Relaxed structures from a DFT study of interstitial O near the interface of HfO2 on Si(001)

They can include metastable forms and reference structures, such as a clean host or a free molecule. Learned potentials proposed many of the starting structures, and made any amorphous part.

A periodic cell (H4Hf39O91Si104), relaxed in r2SCAN:
238
Lattice="10.8885 0 0 0 10.8885 0 -0.3885 -0.5417 31.6355" pbc="T T T"
O 1.139 9.301 0.246
O 1.165 4.131 0.277
Si 0.349 10.73 0.268
Si 7.51 8.317 0.411
Si 5.292 10.689 0.415
Si 2.439 3.132 0.554
Si 10.847 5.177 0.649
Si 5.813 4.936 0.733
Si 2.288 8.23 0.709
Si 7.409 3.131 0.77
O 9.774 10.554 0.932
Si 1.349 1.378 1.717
Si 9.041 9.412 1.848
Si 6.457 1.302 1.864
Si 9.274 4.009 1.919
Si 6.618 6.747 1.933
Si 3.86 9.491 1.882
Si 3.951 4.15 1.957
Si 1.083 6.732 1.996
Si 10.695 2.575 3.135
Si 2.543 0.012 3.22
Si 5.197 8.095 3.245
Si 10.564 8.149 3.211
Si 5.157 2.655 3.293
Si 2.526 5.437 3.307
Si 8.02 5.451 3.305
Si 7.817 10.824 3.256
Si 9.297 1.28 4.54
Si 1.129 3.995 4.55
Si 1.102 9.524 4.529
Si 6.588 4.048 4.582
Si 6.517 9.469 4.633
Si 3.839 1.318 4.673
Si 3.844 6.793 4.66
Si 9.331 6.798 4.675
Si 10.645 -0.043 5.938
Si 7.968 2.679 5.918
Si 10.709 5.392 5.949
Si 2.459 8.171 5.943
Si 5.206 -0.046 6.001
Si 2.472 2.692 5.979
Si 5.227 5.404 5.966
Si 7.928 8.148 5.979
Si 1.112 1.323 7.309
Si 6.608 1.324 7.315
Si 3.86 4.048 7.332
Si 9.321 4.044 7.287
Si 1.156 6.766 7.327
Si 6.584 6.776 7.319
Si 3.832 9.493 7.327
Si 9.304 9.495 7.332
Si 7.973 5.418 8.638
Si 2.489 -0.022 8.659
Si 7.956 -0.03 8.699
Si 5.24 2.684 8.677
Si 10.67 2.7 8.665
Si 2.522 5.419 8.704
Si 5.21 8.13 8.666
Si 10.668 8.124 8.68
Si 3.85 1.32 10.026
Si 9.33 1.348 10.036
Si 1.146 4.042 10.049
Si 6.623 4.077 9.999
Si 9.316 6.75 10.041
Si 1.165 9.495 10.017
Si 6.565 9.486 10.037
Si 3.9 6.772 10.061
Si 5.197 -0.035 11.394
Si 10.725 -0.006 11.362
Si 2.515 2.681 11.411
Si 7.99 2.751 11.364
Si 5.277 5.398 11.398
Si 10.694 5.411 11.419
Si 7.914 8.089 11.377
Si 2.533 8.153 11.385
Si 6.556 1.427 12.639
Si 9.326 9.493 12.604
Si 3.912 4.034 12.742
Si 1.217 6.769 12.74
Si 1.171 1.325 12.809
Si 9.343 4.061 12.808
Si 6.6 6.729 12.825
Si 3.859 9.486 12.804
Si 7.969 0.053 13.821
Si 10.671 8.151 13.971
Si 5.256 2.701 14.144
Si 2.631 5.422 14.111
Si 2.528 -0.024 14.205
Si -0.141 2.733 14.183
Si 7.982 5.376 14.219
Si 5.202 8.091 14.158
Si 6.675 9.597 15.161
Si 9.228 1.326 15.313
Si 9.459 6.767 15.426
Si 1.11 9.421 15.437
Si 1.303 4.096 15.529
Si 3.955 1.307 15.574
Si 6.586 4.026 15.616
Si 3.911 6.73 15.656
Si 8.112 8.351 16.441
Si 10.324 -0.279 16.561
Si 0.334 5.872 16.728
Si 1.973 7.627 16.675
Si 5.553 -0.006 16.753
Si 7.677 2.301 16.802
Si 2.915 2.972 16.895
Si 5.145 5.214 17.114
O 9.179 9.494 17.203
O 6.631 1.116 17.341
O 6.975 7.655 17.329
O 4.035 4.025 17.582
O 10.595 0.434 18.022
H 8.377 2.849 17.989
O 5.009 9.894 17.959
H 2.147 8.055 18.081
O -0.005 5.424 18.241
O 2.361 2.331 18.291
O 5.742 5.763 18.538
Hf 5.99 8.013 19.042
Hf 9.241 10.239 19.314
O 7.739 8.983 19.4
Hf 1.006 1.407 19.461
O 1.691 10.305 19.531
O 3.926 7.903 19.57
Hf 3.696 10.013 19.697
O 10.587 2.85 19.778
O 8.592 6.156 19.841
O 8.104 0.912 19.88
O 4.345 1.077 19.924
O 5.996 3.024 20.019
Hf 10.132 4.869 19.983
Hf 3.958 3.185 20.185
O 10.138 8.751 20.302
Hf 6.852 4.967 20.439
O 2.508 4.577 20.472
O 5.519 9.743 20.606
O 8.522 3.785 20.659
O 10.506 0.387 20.784
Hf 6.263 0.925 20.764
O 6.539 7.141 20.752
O 4.842 5.074 21.046
O 2.108 1.988 21.057
Hf 3.362 6.631 21.129
Hf 8.409 7.857 21.17
Hf 9.231 2.02 21.382
O 0.384 5.293 21.544
Hf 0.887 9.592 21.465
O 1.55 7.66 21.56
O 2.98 10.079 21.622
O 7.672 9.896 21.875
O 7.334 1.957 22.184
O 4.076 2.899 22.221
Hf 1.7 3.827 22.279
O 4.447 7.686 22.322
O 9.181 6.361 22.409
O -0.192 2.846 22.544
O 6.935 4.949 22.49
O 5.279 0.483 22.626
Hf 3.235 0.884 22.724
Hf 5.738 9.123 22.738
O 3.068 5.457 22.921
O 10.232 8.757 22.856
Hf 0.205 6.785 22.993
O 1.121 -0.221 23.241
Hf 5.044 4.551 23.209
O 7.458 7.973 23.244
O 9.254 0.787 23.396
O 2.081 2.276 23.669
Hf 8.66 9.769 23.713
Hf 7.882 6.015 24.013
Hf 0.246 1.5 24.071
Hf 6.824 1.506 24.101
O 0.911 5.066 24.059
O 1.698 7.754 24.315
O 5.983 3.254 24.407
O 6.713 10.372 24.412
O 3.373 -0.239 24.462
O 5.787 6 24.509
O 5.033 8.589 24.743
O 9.989 6.68 24.836
Hf 2.663 6.026 24.947
O 3.711 4.277 25.063
O 8.599 4.435 25.22
Hf 1.724 9.606 25.224
O 0.3 2.893 25.513
O 5.186 1.336 25.594
O 8.887 9.632 25.708
O 0.791 0.429 25.757
O 8.029 1.536 25.771
Hf -0.313 4.839 25.768
O 7.715 7.052 25.839
Hf 4.849 10.274 25.879
Hf 5.74 7.261 26.095
Hf 4.469 3.031 26.356
O 3.731 6.843 26.481
O 1.474 5.702 26.556
Hf 9.466 7.792 26.566
O 0.411 8.736 26.665
O 3.12 9.494 26.75
Hf 7.884 3.299 26.872
O 6.021 4.193 26.905
O 6.282 9.189 27.056
Hf 8.081 -0.128 27.331
Hf 0.576 1.872 27.32
O 2.605 2.744 27.308
O 9.863 3.432 27.355
O 9.956 6.029 27.521
O 9.893 0.557 27.797
O 4.593 0.313 27.93
O 7.182 1.7 28.053
Hf 2.449 6.712 28.133
O 6.197 6.726 28.112
O 9.019 8.95 28.22
O 1.568 0.272 28.399
Hf 0.044 9.782 28.578
O 3.771 5.305 28.672
O 4.811 2.949 28.784
O 7.899 4.322 28.758
Hf 3.188 9.963 28.777
Hf 5.939 4.885 28.902
Hf 10.203 4.659 29.022
O 1.69 8.51 28.981
O 0.633 3.005 29.067
Hf 2.606 3.641 29.14
O 6.984 -0.472 29.21
O 1.3 5.402 29.191
O 4.358 8.368 29.164
Hf 6.344 8.466 29.185
Hf 5.71 1.165 29.282
O -0.273 -0.356 30.371
O 7.436 7.331 30.52
O 4.405 -0.069 30.607
O 2.83 2.486 30.766
O 5.396 4.848 30.815
H 7.225 2.248 30.922
O 9.8 5.137 30.903
H 2.548 7.043 31.17
O 5.983 8.965 31.567

A periodic cell (H4Hf39O91Si104), relaxed in r2SCAN:
238
Lattice="10.8885 0 0 0 10.8885 0 -0.3885 -0.5417 31.6355" pbc="T T T"
O 1.291 9.362 0.175
O 1.186 4.125 0.271
Si 7.536 8.234 0.278
Si 5.237 10.6 0.333
Si 0.096 10.473 0.396
Si 2.392 3.04 0.537
Si 7.469 3.098 0.73
Si 5.824 4.882 0.716
Si 10.853 5.152 0.656
Si 2.328 8.2 0.679
Si 9.245 9.302 1.529
Si 1.209 1.303 1.702
Si 6.385 1.26 1.686
Si 3.962 4.07 1.934
Si 6.649 6.723 1.888
Si 3.878 9.443 1.883
Si 9.312 3.985 1.957
Si 1.115 6.719 1.978
Si 7.78 10.622 2.826
Si 2.539 0.001 3.175
Si -0.016 2.729 3.208
Si 5.25 8.072 3.214
Si 10.584 8.141 3.173
Si 5.219 2.607 3.258
Si 2.634 5.479 3.266
Si 8.053 5.452 3.289
O 8.821 0.742 3.533
Si 1.126 9.525 4.507
Si 6.617 9.455 4.507
Si 3.874 1.298 4.625
Si 6.644 4.026 4.559
Si 1.292 4.106 4.57
Si 3.923 6.808 4.643
Si 9.596 1.526 4.725
Si 9.377 6.794 4.651
Si 5.306 -0.045 5.909
Si 5.294 5.402 5.945
Si 10.78 5.429 5.944
Si 2.513 8.183 5.914
Si 7.996 8.174 5.934
Si 10.771 -0.021 6.003
Si 2.567 2.708 5.968
Si 8.036 2.748 5.98
Si 6.661 1.33 7.291
Si 1.225 1.354 7.341
Si 3.935 4.06 7.332
Si 9.399 4.103 7.319
Si 1.217 6.797 7.325
Si 6.653 6.798 7.288
Si 3.92 9.511 7.273
Si 9.359 9.514 7.321
Si 8.034 5.465 8.648
Si 5.264 8.136 8.639
Si 2.596 -0.01 8.655
Si 8.001 -0.021 8.687
Si 5.303 2.688 8.672
Si 10.735 2.716 8.671
Si 2.574 5.428 8.693
Si 10.719 8.147 8.677
Si 3.919 1.335 10.039
Si 9.376 1.36 10.024
Si 6.681 4.093 9.987
Si 3.948 6.785 10.046
Si 1.228 9.518 9.999
Si 6.609 9.494 10.025
Si 1.199 4.059 10.054
Si 9.372 6.782 10.055
Si -0.117 0.004 11.35
Si 5.247 -0.032 11.4
Si 2.559 2.687 11.412
Si 8.033 2.759 11.357
Si 5.319 5.404 11.386
Si 10.736 5.421 11.423
Si 7.953 8.106 11.381
Si 2.573 8.159 11.374
Si 6.598 1.436 12.641
Si 9.365 9.511 12.601
Si 3.951 4.045 12.74
Si 1.254 6.782 12.739
Si 1.204 1.334 12.807
Si 9.377 4.067 12.807
Si 6.633 6.735 12.819
Si 3.891 9.492 12.801
Si 8 0.057 13.826
Si 10.696 8.156 13.969
Si 5.281 2.701 14.145
Si 2.657 5.424 14.109
Si 2.549 -0.025 14.204
Si -0.117 2.733 14.183
Si 8.004 5.374 14.217
Si 5.224 8.089 14.153
Si 6.688 9.601 15.158
Si 9.248 1.331 15.32
Si 9.475 6.771 15.42
Si 1.125 9.425 15.442
Si 1.319 4.1 15.527
Si 3.968 1.309 15.574
Si 6.602 4.026 15.62
Si 3.928 6.732 15.655
Si 8.111 8.342 16.44
Si 10.326 10.601 16.566
Si 0.342 5.871 16.729
Si 1.986 7.625 16.673
Si 5.555 -0.013 16.757
Si 7.686 2.296 16.806
Si 2.913 2.965 16.9
Si 5.146 5.205 17.113
O 9.177 9.485 17.204
O 6.639 1.108 17.338
O 6.971 7.646 17.325
O 4.033 4.019 17.582
O 10.577 0.427 18.028
H 8.38 2.84 17.998
O 4.998 9.888 17.96
H 2.159 8.058 18.076
O -0.016 5.418 18.236
O 2.348 2.326 18.295
O 5.736 5.756 18.539
Hf 5.968 7.996 19.036
Hf 9.215 10.228 19.313
O 7.711 8.973 19.402
Hf 0.983 1.395 19.462
O 1.66 10.291 19.535
O 3.9 7.883 19.571
Hf 3.664 9.992 19.7
O 10.561 2.836 19.779
O 8.566 6.143 19.843
O 8.069 0.894 19.882
O 4.311 1.057 19.924
O 5.961 3.006 20.024
Hf 10.103 4.854 19.973
Hf 3.924 3.166 20.189
O 10.106 8.739 20.304
Hf 6.82 4.952 20.442
O 2.466 4.553 20.475
O 5.482 9.725 20.612
O 8.491 3.769 20.652
O 10.473 0.375 20.784
Hf 6.228 0.904 20.768
O 6.509 7.126 20.75
O 4.802 5.054 21.043
O 2.069 1.964 21.068
Hf 3.321 6.61 21.129
Hf 8.377 7.844 21.175
Hf 9.194 2.005 21.382
O 0.341 5.274 21.544
Hf 0.846 9.575 21.473
O 1.509 7.642 21.57
O 2.939 10.063 21.629
O 7.629 9.882 21.879
O 7.296 1.936 22.184
O 4.031 2.877 22.225
Hf 1.655 3.806 22.282
O 4.41 7.66 22.315
O 9.134 6.34 22.414
O 6.893 4.927 22.489
O 5.231 0.466 22.634
O -0.238 2.826 22.553
Hf 3.188 0.867 22.734
Hf 5.695 9.102 22.735
O 3.021 5.431 22.926
O 10.178 8.731 22.855
Hf 0.157 6.762 23
Hf 5.002 4.522 23.209
O 7.411 7.952 23.243
O 1.054 -0.243 23.253
O 9.204 0.77 23.407
O 2.03 2.259 23.678
Hf 8.61 9.75 23.719
Hf 7.839 5.992 24.015
Hf 0.196 1.485 24.085
Hf 6.779 1.479 24.1
O 0.855 5.037 24.063
O 1.629 7.725 24.334
O 5.951 3.229 24.394
O 6.661 10.346 24.414
O 3.281 -0.246 24.48
O 5.732 5.977 24.495
O 4.951 8.584 24.723
O 9.932 6.65 24.841
Hf 2.604 5.99 24.955
O 3.66 4.245 25.083
O 8.543 4.41 25.234
Hf 1.626 9.577 25.247
O 0.243 2.866 25.537
O 5.129 1.316 25.596
O 8.822 9.608 25.713
O 0.711 0.411 25.788
O 7.978 1.501 25.78
Hf 10.524 4.812 25.781
O 7.651 7.039 25.828
Hf 4.753 10.258 25.873
Hf 5.67 7.245 26.06
Hf 4.39 2.99 26.386
O 3.669 6.827 26.473
O 1.42 5.675 26.566
Hf 9.403 7.764 26.573
O 0.317 8.735 26.699
O 3.018 9.476 26.754
Hf 7.82 3.264 26.871
O 5.959 4.144 26.905
O 6.183 9.162 27.044
Hf 7.997 -0.166 27.329
O 2.517 2.686 27.334
Hf 0.48 1.829 27.354
O 9.799 3.39 27.373
O 9.895 5.996 27.525
O 4.477 0.284 27.919
O 9.8 0.506 27.857
O 7.085 1.66 28.047
O 6.101 6.686 28.055
Hf 2.415 6.691 28.15
O 8.9 8.899 28.218
O 1.42 0.22 28.529
O 3.713 5.256 28.667
Hf -0.099 9.724 28.686
O 4.737 2.914 28.768
O 7.841 4.293 28.755
Hf 3.066 9.918 28.783
Hf 5.884 4.862 28.889
Hf 10.141 4.634 29.031
O 1.573 8.465 28.995
O 0.556 2.972 29.097
O 4.215 8.266 29.098
Hf 6.213 8.42 29.13
Hf 2.534 3.604 29.153
O 1.245 5.37 29.192
O 6.875 10.372 29.194
Hf 5.609 1.118 29.264
O 7.31 7.195 30.383
O 4.29 -0.206 30.53
O 10.199 10.28 30.511
O 2.788 2.402 30.75
O 5.343 4.781 30.801
H 7.343 2.287 30.886
O 9.775 5.114 30.923
H 2.595 6.998 31.151
O 5.972 8.895 31.499

A periodic cell (H4Hf39O91Si104, charge -1, net moment 1 μB), relaxed in r2SCAN:
238
Lattice="10.8885 0 0 0 10.8885 0 -0.3885 -0.5417 31.6355" pbc="T T T"
O 1.41 9.345 0.153
O 1.155 4.109 0.264
Si 7.611 8.448 0.406
Si 0.209 10.439 0.418
Si 5.237 10.734 0.361
Si 2.402 3.078 0.551
Si 7.384 3.398 0.564
Si 5.769 5.135 0.667
Si 10.854 5.17 0.658
Si 2.435 8.193 0.707
Si 6.302 1.603 1.557
Si 1.244 1.303 1.689
Si 9.436 9.35 1.719
Si 9.258 4.012 1.911
Si 3.961 4.171 1.908
Si 6.691 6.853 1.921
Si 3.934 9.496 1.919
Si 1.178 6.703 1.972
O 7.512 0.689 2.145
Si 10.708 2.581 3.144
Si 2.551 0.007 3.201
Si 10.699 8.067 3.243
Si 5.184 2.729 3.268
Si 2.599 5.436 3.306
Si 8.045 5.478 3.292
Si 5.298 8.146 3.281
Si 8.259 10.662 3.265
Si 1.196 3.988 4.539
Si 3.904 1.31 4.623
Si 9.446 1.263 4.633
Si 6.652 4.054 4.582
Si 1.189 9.493 4.557
Si 6.712 9.473 4.607
Si 3.938 6.794 4.659
Si 9.401 6.762 4.685
Si 5.325 -0.04 5.938
Si 8.028 2.66 5.92
Si 10.774 -0.07 6.004
Si 2.548 2.672 5.966
Si 5.301 5.398 5.982
Si 10.778 5.364 5.957
Si 2.551 8.15 5.96
Si 8.025 8.121 6.005
Si 1.222 1.311 7.346
Si 6.666 1.319 7.32
Si 3.921 4.038 7.333
Si 9.389 4.019 7.296
Si 1.223 6.751 7.334
Si 6.664 6.76 7.341
Si 3.946 9.493 7.3
Si 9.383 9.479 7.361
Si 8.046 5.396 8.649
Si 2.597 -0.044 8.664
Si 8.012 -0.042 8.7
Si 5.298 2.673 8.68
Si 10.738 2.676 8.675
Si 2.579 5.402 8.708
Si 5.284 8.12 8.668
Si 10.74 8.103 8.697
Si 3.921 1.307 10.044
Si 9.384 1.331 10.044
Si 6.681 4.063 10.005
Si 1.242 9.482 10.018
Si 6.625 9.476 10.05
Si 1.201 4.029 10.06
Si 9.382 6.732 10.057
Si 3.956 6.763 10.061
Si -0.108 -0.028 11.352
Si 5.254 -0.05 11.403
Si 2.565 2.66 11.41
Si 8.037 2.731 11.364
Si -0.138 5.393 11.428
Si 5.328 5.383 11.392
Si 2.586 8.13 11.388
Si 7.97 8.071 11.375
Si 6.6 1.415 12.648
Si 9.377 9.477 12.602
Si 3.962 4.014 12.739
Si 1.214 1.306 12.807
Si 9.386 4.043 12.81
Si 1.272 6.748 12.752
Si 6.646 6.713 12.821
Si 3.903 9.471 12.807
Si 8.009 0.03 13.802
Si 10.711 8.131 13.953
Si 5.288 2.679 14.139
Si 2.675 5.392 14.099
Si 5.24 8.067 14.147
Si 2.559 -0.044 14.199
Si -0.105 2.709 14.174
Si 8.016 5.356 14.21
Si 6.697 9.589 15.149
Si 9.25 1.307 15.299
Si 9.488 6.758 15.407
Si 1.13 9.407 15.429
Si 1.331 4.083 15.522
Si 3.976 1.293 15.575
Si 6.609 4.009 15.61
Si 3.943 6.705 15.643
Si 8.13 8.335 16.417
Si 10.337 10.591 16.543
Si 1.999 7.606 16.646
Si 5.57 -0.023 16.743
Si 0.355 5.862 16.704
Si 7.695 2.278 16.779
Si 2.928 2.958 16.893
Si 5.16 5.19 17.1
O 9.191 9.478 17.202
O 6.651 1.095 17.339
O 7.006 7.638 17.329
O 4.05 4.006 17.599
O 10.595 0.425 18.013
H 8.399 2.824 17.967
H 2.183 8.044 18.049
O 5.018 9.881 17.966
O -0.014 5.416 18.22
O 2.366 2.334 18.306
O 5.75 5.753 18.531
Hf 5.977 8.002 19.006
Hf 9.222 10.234 19.289
Hf 0.986 1.397 19.443
O 7.706 8.993 19.404
O 1.67 10.298 19.539
O 3.909 7.893 19.573
Hf 3.675 10 19.691
O 10.571 2.843 19.78
O 8.576 6.162 19.846
O 8.079 0.902 19.877
O 4.315 1.067 19.924
O 5.959 3.017 20.026
Hf 10.111 4.866 19.951
Hf 3.92 3.176 20.159
O 10.105 8.753 20.3
Hf 6.819 4.969 20.42
O 2.466 4.567 20.469
O 8.492 3.782 20.63
O 5.478 9.743 20.625
O 6.509 7.14 20.733
O 10.479 0.384 20.775
Hf 6.237 0.916 20.759
O 4.803 5.072 21.032
O 2.07 1.973 21.061
Hf 3.331 6.627 21.121
Hf 8.371 7.859 21.162
Hf 9.203 2.021 21.362
O 0.336 5.287 21.535
Hf 0.851 9.591 21.468
O 1.511 7.655 21.57
O 2.945 10.08 21.63
O 7.617 9.908 21.885
O 7.307 1.955 22.171
O 4.026 2.9 22.215
Hf 1.657 3.816 22.266
O 4.413 7.674 22.321
O 9.13 6.362 22.416
O 6.891 4.961 22.476
O 5.239 0.497 22.636
O -0.235 2.836 22.553
Hf 3.194 0.89 22.721
Hf 5.69 9.128 22.735
O 3.024 5.444 22.921
O 10.177 8.748 22.851
Hf 0.152 6.776 22.99
Hf 5.009 4.537 23.195
O 7.403 7.973 23.238
O 1.057 -0.233 23.256
O 9.207 0.786 23.405
O 2.031 2.272 23.675
Hf 8.612 9.768 23.71
Hf 7.826 6.018 24.006
Hf 0.201 1.495 24.082
Hf 6.786 1.504 24.082
O 0.852 5.051 24.055
O 1.63 7.741 24.335
O 5.987 3.263 24.371
O 6.664 10.373 24.423
O 3.291 -0.229 24.477
O 5.716 6.002 24.502
O 4.959 8.611 24.737
O 9.929 6.665 24.837
Hf 2.608 6.002 24.933
O 3.655 4.246 25.079
O 8.534 4.432 25.222
Hf 1.647 9.593 25.25
O 0.241 2.873 25.544
O 5.119 1.361 25.579
O 8.846 9.631 25.705
O 0.712 0.415 25.792
O 7.983 1.525 25.773
Hf 10.508 4.818 25.767
O 7.644 7.062 25.826
Hf 4.769 10.297 25.876
Hf 5.666 7.275 26.073
Hf 4.363 3.008 26.401
O 1.405 5.678 26.541
O 3.655 6.852 26.462
Hf 9.401 7.785 26.564
O 0.333 8.726 26.716
O 3.043 9.501 26.759
Hf 7.789 3.296 26.857
O 5.926 4.18 26.897
O 6.219 9.216 27.04
Hf 7.993 -0.13 27.31
Hf 0.467 1.831 27.361
O 2.507 2.69 27.35
O 9.768 3.396 27.367
O 9.891 6.008 27.515
O 4.478 0.339 27.918
O 9.801 0.509 27.877
O 7.066 1.701 28.022
Hf 2.349 6.684 28.102
O 6.132 6.734 28.086
O 8.885 8.908 28.212
O 1.418 0.223 28.541
O 3.673 5.264 28.588
O 7.812 4.342 28.746
Hf -0.085 9.724 28.692
O 4.736 2.963 28.818
Hf 3.104 9.93 28.798
Hf 5.843 4.908 28.879
Hf 10.104 4.644 29.024
O 1.619 8.466 28.987
O 0.533 2.988 29.09
O 6.905 -0.446 29.198
Hf 2.508 3.627 29.159
O 1.216 5.382 29.187
O 4.338 8.384 29.172
Hf 6.325 8.479 29.16
Hf 5.608 1.162 29.278
O 4.273 -0.131 30.537
O 7.44 7.413 30.513
O 10.227 10.193 30.54
H 7.263 2.576 30.726
O 2.78 2.439 30.753
O 5.224 5.079 30.763
O 9.775 5.125 30.919
H 2.717 6.979 31.193
O 6.064 9.101 31.618

A periodic cell (H4Hf39O91Si104, charge -2), relaxed in r2SCAN:
238
Lattice="10.8885 0 0 0 10.8885 0 -0.3885 -0.5417 31.6355" pbc="T T T"
O 6.724 9.648 0.112
O 1.224 4.14 0.265
Si 0.426 10.345 0.305
Si 7.732 8.31 0.368
Si 2.417 3.045 0.585
Si 5.599 10.782 0.6
Si 0.029 5.2 0.659
Si 2.634 8.23 0.689
Si 7.493 3.212 0.828
Si 5.864 4.984 0.752
Si 9.651 9.213 1.51
Si 1.257 1.272 1.709
Si 3.988 4.131 1.948
Si 1.246 6.789 1.926
Si 6.734 6.805 1.937
Si 4.077 9.539 1.949
Si 9.366 4.054 1.981
Si 6.538 1.48 2.056
O 8.865 10.512 2.145
Si 2.619 0.022 3.214
Si 10.764 2.601 3.197
Si 2.634 5.479 3.294
Si 8.091 5.487 3.348
Si 5.368 8.147 3.312
Si 10.746 8.097 3.264
Si 7.959 0.216 3.374
Si 5.178 2.762 3.408
Si 1.234 4.039 4.565
Si 1.215 9.546 4.572
Si 6.718 9.541 4.644
Si 3.886 1.338 4.711
Si 9.42 1.408 4.726
Si 6.659 4.118 4.666
Si 3.96 6.833 4.679
Si 9.429 6.809 4.716
Si 5.316 -0.013 6
Si 10.759 -0.018 6.004
Si 2.545 2.724 6.023
Si 8.029 2.767 6.033
Si 10.797 5.405 5.988
Si 5.306 5.464 6.037
Si 2.565 8.193 5.981
Si 8.054 8.189 6.022
Si 1.201 1.354 7.374
Si 6.67 1.357 7.368
Si 3.937 4.079 7.379
Si 9.41 4.102 7.374
Si 1.243 6.791 7.362
Si 6.682 6.833 7.37
Si 3.943 9.524 7.352
Si 9.404 9.527 7.395
Si 2.587 -0.003 8.687
Si 8.022 -0.006 8.732
Si 5.302 2.708 8.721
Si 10.736 2.716 8.719
Si 2.589 5.439 8.741
Si 8.053 5.47 8.695
Si 10.754 8.142 8.722
Si 5.291 8.163 8.708
Si 6.69 4.108 10.029
Si 1.246 9.517 10.05
Si 3.915 1.341 10.071
Si 9.384 1.367 10.08
Si 1.209 4.065 10.093
Si 3.967 6.795 10.095
Si 9.395 6.787 10.1
Si 6.632 9.517 10.085
Si -0.111 0.001 11.374
Si 5.249 -0.016 11.422
Si 2.566 2.691 11.435
Si 8.035 2.768 11.386
Si 5.334 5.41 11.416
Si 7.975 8.113 11.405
Si 2.59 8.158 11.408
Si -0.131 5.427 11.452
Si 9.38 9.512 12.632
Si 6.592 1.45 12.661
Si 1.212 1.333 12.826
Si 3.972 4.034 12.758
Si 9.392 4.071 12.827
Si 6.654 6.739 12.841
Si 1.287 6.767 12.778
Si 3.905 9.497 12.826
Si 8.003 0.065 13.797
Si 10.712 8.147 13.946
Si 5.283 2.694 14.149
Si 2.687 5.409 14.105
Si 2.554 -0.023 14.202
Si -0.107 2.733 14.186
Si 8.018 5.375 14.217
Si 5.239 8.085 14.153
Si 6.692 9.618 15.139
Si 9.235 1.333 15.302
Si 9.498 6.775 15.401
Si 1.124 9.423 15.419
Si 1.339 4.105 15.527
Si 3.974 1.301 15.581
Si 6.608 4.018 15.61
Si 3.949 6.715 15.653
Si 8.124 8.345 16.377
Si 10.326 10.599 16.503
Si 2.002 7.626 16.628
Si 5.568 -0.016 16.732
Si 0.364 5.888 16.686
Si 7.681 2.286 16.779
Si 2.93 2.969 16.882
Si 5.16 5.189 17.085
O 9.183 9.485 17.182
O 7.013 7.639 17.308
O 6.635 1.105 17.354
O 4.054 4.005 17.624
O 10.597 0.417 17.99
H 8.38 2.836 17.97
H 2.192 8.086 18.025
O 5.021 9.869 17.957
O -0.013 5.421 18.203
O 2.38 2.336 18.312
O 5.767 5.747 18.521
Hf 5.979 7.983 18.971
Hf 9.224 10.205 19.245
Hf 0.98 1.367 19.401
O 7.704 8.971 19.395
O 1.662 10.269 19.515
O 3.904 7.857 19.555
Hf 3.667 9.96 19.652
O 10.571 2.819 19.758
O 8.568 6.144 19.824
O 8.075 0.863 19.851
O 4.293 1.035 19.92
Hf 10.103 4.842 19.905
O 5.943 2.986 19.997
Hf 3.902 3.147 20.087
O 10.104 8.721 20.261
O 2.45 4.534 20.442
Hf 6.804 4.95 20.377
O 8.477 3.755 20.578
O 5.462 9.716 20.606
Hf 6.227 0.892 20.721
O 6.502 7.126 20.721
O 10.475 0.354 20.751
O 2.053 1.937 21.035
O 4.788 5.042 20.991
Hf 3.317 6.584 21.083
Hf 8.371 7.826 21.133
Hf 9.196 1.999 21.311
Hf 0.84 9.549 21.425
O 0.318 5.242 21.505
O 1.492 7.612 21.541
O 2.93 10.047 21.603
O 7.591 9.868 21.88
O 7.31 1.927 22.127
O 4.01 2.868 22.169
Hf 1.643 3.765 22.226
O 4.39 7.63 22.293
O 6.871 4.935 22.436
O 9.108 6.315 22.393
O -0.251 2.787 22.53
O 5.247 0.478 22.608
Hf 3.208 0.868 22.664
Hf 5.673 9.075 22.697
O 10.141 8.693 22.809
O 3.013 5.386 22.894
Hf 0.133 6.722 22.958
O 1.024 -0.323 23.249
Hf 4.999 4.483 23.154
O 7.383 7.931 23.237
O 9.179 0.74 23.398
O 2.018 2.211 23.635
Hf 8.595 9.716 23.684
Hf 0.189 1.435 24.046
Hf 6.796 1.469 24.035
O 0.831 4.994 24.019
Hf 7.793 5.972 23.977
O 6.012 3.222 24.306
O 1.621 7.669 24.301
O 3.299 -0.264 24.429
O 6.619 10.338 24.419
O 5.678 5.95 24.475
O 4.937 8.548 24.708
O 9.9 6.609 24.805
Hf 2.593 5.915 24.895
O 3.643 4.167 25.072
O 8.507 4.377 25.175
Hf 1.644 9.545 25.161
O 0.217 2.811 25.505
O 5.118 1.345 25.583
O 7.964 1.482 25.748
Hf 10.468 4.749 25.726
O 8.803 9.565 25.676
O 0.728 0.365 25.759
O 7.605 6.975 25.835
Hf 4.808 10.26 25.811
Hf 5.624 7.215 26.06
Hf 4.326 2.949 26.439
O 1.375 5.553 26.493
O 3.613 6.759 26.459
Hf 9.375 7.721 26.522
O 0.311 8.675 26.624
O 3.068 9.42 26.681
Hf 7.752 3.258 26.828
O 5.894 4.149 26.88
O 6.186 9.155 27.01
Hf 7.986 -0.149 27.273
Hf 0.451 1.787 27.326
O 9.74 3.341 27.324
O 2.459 2.645 27.358
O 9.882 5.951 27.486
O 9.807 0.441 27.827
O 4.47 0.291 27.933
O 7.123 1.69 28.024
Hf 2.252 6.535 28.052
O 5.995 6.715 28.098
O 8.89 8.835 28.184
O 1.428 0.16 28.479
Hf -0.086 9.654 28.599
Hf 3.075 9.843 28.634
O 7.796 4.324 28.715
O 3.622 5.216 28.681
O 4.707 2.911 28.765
O 1.636 8.35 28.849
Hf 5.806 4.86 28.886
Hf 10.031 4.57 29.01
O 6.961 -0.478 29.119
O 0.471 2.899 29.086
Hf 6.367 8.46 29.145
Hf 2.448 3.542 29.195
O 1.147 5.28 29.171
Hf 5.634 1.123 29.283
O 4.434 8.606 29.402
O 7.386 7.274 30.456
O 10.354 10.121 30.461
O 2.753 2.359 30.763
O 5.376 4.826 30.809
O 4.775 0.169 30.874
O 9.786 5.079 30.914
H 7.271 2.239 31
H 2.933 6.91 31.251
O 1.369 8.891 31.605
